Calculated properties

With RPBE on r²SCAN geometries, we obtain for interstitial Ge in amorphous Ta4N5 (relaxed from the largest voids, mean over sites) (remark: the same calculation in r2SCAN missed its lab check; a learned potential made the glass; other atoms move most in some hops; the glass settled further at some sites; some hops end in hardly any well; single hops understate the barrier to diffusion) a lowest hopping barrier (single jump) of 2.06 eV and a saddle-point solution energy of the lowest-barrier hop vs. bulk Ge of 3.27 eV.